Computed values

When the (100) surface of InGa2N3 (Cmc21) (9.9 Å film) is calculated with DFT-PBEsol, the electron affinity is 4.88 eV. We ran MACE-MPA-0 (machine-learned potential) on the (001) surface of Hg (Im-3m) (5.7 Å film) and found that its surface energy σ is 0.09 J/m².